Computed values

Task: estimate the r²SCAN result for intermetallic TiRhBi (F-43m, #216) (remark: signs depend on the cell's orientation).
Answer: piezoelectric strain tensor component d14 -27.5 pC/N

Task: estimate the r2SCAN+SOC result for free carriers (electrons) in calcium gallate (CaGa2O4) (Pna2_1, #33).
Answer: (S²σ/τ)_max at T = 300 K 2.5 ×10¹⁰ W/(m K² s), (S²σ/τ)_max at T = 600 K 7.0 ×10¹⁰ W/(m K² s) and (S²σ/τ)_max at T = 900 K 13 ×10¹⁰ W/(m K² s)